Simulation summary

When K4SiO4 (P21/c, monoclinic) is calculated with r2SCAN+rVV10, the mass per unit volume is 2.69 g/cm³, the E_hull (compound itself excluded from the hull) is -44 meV/atom and the crystal binding energy relative to isolated atoms is 4.47 eV atom⁻¹.

We ran r2SCAN+rVV10 on Na6MgO4 (P63mc, hexagonal) and found that its mass per unit volume is 2.64 g/cm³, its E_hull (compound itself excluded from the hull) is 15 meV/atom and its crystal binding energy relative to isolated atoms is 3.49 eV atom⁻¹.

We ran PBEsol on Sc5Ni4Si6 (Immm, orthorhombic) and found that its mass per unit volume is 4.65 g/cm³, its E_hull (compound itself excluded from the hull) is 8 meV/atom and its total DOS at the Fermi energy is 0.28 per eV per atom.

We ran r2SCAN on luzonite-type In3GaAs4 (P-43m, cubic) and found that its mass per unit volume is 5.49 g/cm³, its E_hull (compound itself excluded from the hull) is 16 meV/atom and its crystal binding energy relative to isolated atoms is 3.07 eV atom⁻¹.

We ran r2SCAN+rVV10 on Hg3CdSe4 (Pmn21) and found that its mass per unit volume is 7.40 g/cm³, its E_hull (compound itself excluded from the hull) is 25 meV/atom, its crystal binding energy relative to isolated atoms is 2.14 eV atom⁻¹ and its total DOS at the Fermi energy is 0.00 per eV per atom.

We ran r2SCAN on LaF3 (P-3c1) (no spin) and found that its mass per unit volume is 5.94 g/cm³ and its crystal binding energy relative to isolated atoms is 6.15 eV atom⁻¹. Experimentally, LaF3 (P-3c1) has a cohesive energy of 6.13 eV per atom (heats of formation). Experimentally, LaF3 (hexagonal, P-3c1) has a density of 5.94 g/cm³.

When Cd2SiTe4 (I-42m, tetragonal) is calculated with r2SCAN, the mass per unit volume is 5.18 g/cm³, the E_hull (compound itself excluded from the hull) is 15 meV/atom and the crystal binding energy relative to isolated atoms is 2.62 eV atom⁻¹.

When TaPt3 (P21/m, monoclinic) is calculated with r2SCAN, the mass per unit volume is 20.40 g/cm³, the E_hull (compound itself excluded from the hull) is -78 meV/atom, the crystal binding energy relative to isolated atoms is 7.02 eV atom⁻¹ and the total DOS at the Fermi energy is 0.32 per eV per atom.

We ran revTPSS on Y4CoGa12 (Im-3m, cubic) and found that its mass per unit volume is 6.88 g/cm³ and its total DOS at the Fermi energy is 0.29 per eV per atom.

When TbBi2O4Cl (P4/mmm, tetragonal) is calculated with r2SCAN+D4, the mass per unit volume is 8.46 g/cm³ and the E_hull (compound itself excluded from the hull) is -86 meV/atom.

When ErVO4 (I41/a) is calculated with r2SCAN+rVV10, the mass per unit volume is 6.86 g/cm³ and the E_hull (compound itself excluded from the hull) is 7 meV/atom.

We ran r2SCAN on westerveldite (FeAs) and found that its mass per unit volume is 7.75 g/cm³, its E_hull (compound itself excluded from the hull) is 0 meV/atom, its crystal binding energy relative to isolated atoms is 3.87 eV atom⁻¹ and its total DOS at the Fermi energy is 0.07 per eV per atom. When it is measured, the density is 7.83 g/cm³ (298 K).

We ran r2SCAN on GdAg2 (I4/mmm, tetragonal) and found that its mass per unit volume is 9.49 g/cm³, its E_hull (compound itself excluded from the hull) is -25 meV/atom, its crystal binding energy relative to isolated atoms is 3.50 eV atom⁻¹ and its total DOS at the Fermi energy is 0.36 per eV per atom.

When InSe (I4/mcm) is calculated with r2SCAN+rVV10, the mass per unit volume is 5.88 g/cm³, the E_hull (compound itself excluded from the hull) is 98 meV/atom and the crystal binding energy relative to isolated atoms is 3.23 eV atom⁻¹. In the lab, InSe (phase not stated) shows a density of 5.55 g/cm³.

We ran r2SCAN on Si2BAs (I-42d, tetragonal) and found that its mass per unit volume is 3.63 g/cm³, its E_hull (compound itself excluded from the hull) is 18 meV/atom and its crystal binding energy relative to isolated atoms is 4.68 eV atom⁻¹.

When RbInTe (Cmcm, orthorhombic) is calculated with rev-vdW-DF2, the mass per unit volume is 4.59 g/cm³, the E_hull (compound itself excluded from the hull) is 12 meV/atom and the total DOS at the Fermi energy is 0.08 per eV per atom.

We ran r2SCAN on TiV3 (Fm-3m) and found that its mass per unit volume is 5.59 g/cm³, its E_hull (compound itself excluded from the hull) is 21 meV/atom, its crystal binding energy relative to isolated atoms is 4.67 eV atom⁻¹ and its total DOS at the Fermi energy is 1.18 per eV per atom.

We ran r2SCAN on Sc2NbN3 (P-3m1, trigonal) and found that its mass per unit volume is 5.64 g/cm³, its E_hull (compound itself excluded from the hull) is 81 meV/atom, its crystal binding energy relative to isolated atoms is 6.70 eV atom⁻¹ and its total DOS at the Fermi energy is 0.21 per eV per atom.

We ran r2SCAN on Ca3MoO6 (R-3) and found that its mass per unit volume is 3.76 g/cm³, its E_hull (compound itself excluded from the hull) is -1 meV/atom and its crystal binding energy relative to isolated atoms is 5.83 eV atom⁻¹.

We ran r2SCAN+rVV10 on CuAlGeS4 (I-4, tetragonal) and found that its mass per unit volume is 3.45 g/cm³, its E_hull (compound itself excluded from the hull) is -5 meV/atom and its crystal binding energy relative to isolated atoms is 4.19 eV atom⁻¹. When CuAlGeS4 (tetragonal) is measured, the density is 3.4 g/cm³ (calculated from lattice parameters, X-ray).

When Sr2Pd3Sb3 (Immm, orthorhombic) is calculated with r2SCAN+rVV10, the mass per unit volume is 7.25 g/cm³, the E_hull (compound itself excluded from the hull) is 7 meV/atom, the crystal binding energy relative to isolated atoms is 4.09 eV atom⁻¹ and the total DOS at the Fermi energy is 0.28 per eV per atom.

We ran r2SCAN+rVV10 on PbDy2Te4 (P2/m) and found that its mass per unit volume is 7.05 g/cm³ and its E_hull (compound itself excluded from the hull) is 36 meV/atom.

We ran r2SCAN+rVV10 on V3WO4(AsO4)4 (P2, monoclinic) and found that its mass per unit volume is 4.94 g/cm³, its E_hull (compound itself excluded from the hull) is 15 meV/atom and its crystal binding energy relative to isolated atoms is 5.19 eV atom⁻¹.

We ran r2SCAN+rVV10 on Ag2CdSnSe3S (P1) and found that its mass per unit volume is 5.65 g/cm³, its E_hull (compound itself excluded from the hull) is 10 meV/atom and its crystal binding energy relative to isolated atoms is 3.19 eV atom⁻¹.

We ran r2SCAN on V4GaSnC2 (Pmmn) and found that its mass per unit volume is 6.90 g/cm³, its E_hull (compound itself excluded from the hull) is 23 meV/atom, its crystal binding energy relative to isolated atoms is 5.49 eV atom⁻¹ and its total DOS at the Fermi energy is 0.51 per eV per atom.

When Pd4AuB (C2/m, monoclinic) is calculated with r2SCAN, the mass per unit volume is 12.27 g/cm³, the crystal binding energy relative to isolated atoms is 4.56 eV atom⁻¹ and the total DOS at the Fermi energy is 0.306 per eV per atom.

We ran r2SCAN on sulvanite-type Cu3NbS4 and found that its mass per unit volume is 4.14 g/cm³, its E_hull (compound itself excluded from the hull) is -59 meV/atom and its crystal binding energy relative to isolated atoms is 4.46 eV atom⁻¹.

We ran r2SCAN on Y3AsN2 (P63/mmc, hexagonal) (ISPIN = 1) and found that its mass per unit volume is 5.83 g/cm³, its crystal binding energy relative to isolated atoms is 5.84 eV atom⁻¹ and its total DOS at the Fermi energy is 0.26 per eV per atom.

When VRuP (Pnma) is calculated with r2SCAN, the mass per unit volume is 7.64 g/cm³, the E_hull (compound itself excluded from the hull) is -65 meV/atom, the crystal binding energy relative to isolated atoms is 5.58 eV atom⁻¹ and the total DOS at the Fermi energy is 0.26 per eV per atom.

When Ti2SnN (P63/mmc, hexagonal) is calculated with r2SCAN, the mass per unit volume is 6.54 g/cm³, the E_hull (compound itself excluded from the hull) is 9 meV/atom, the crystal binding energy relative to isolated atoms is 5.50 eV atom⁻¹ and the total DOS at the Fermi energy is 0.71 per eV per atom.

We ran r2SCAN on Zr2SeS2 (C2/m, monoclinic) and found that its mass per unit volume is 5.03 g/cm³, its E_hull (compound itself excluded from the hull) is 11 meV/atom, its crystal binding energy relative to isolated atoms is 5.73 eV atom⁻¹ and its total DOS at the Fermi energy is 0.47 per eV per atom.

We ran r2SCAN on Al (ISPIN = 1) and found that its mass per unit volume is 2.82 g/cm³, its crystal binding energy relative to isolated atoms is 3.59 eV atom⁻¹ and its total DOS at the Fermi energy is 0.372 per eV per atom. In experiments on Al (Fm-3m), the density is 2702 kg/m³ (300 K) and the cohesive energy is 3.34 eV per atom (0 K).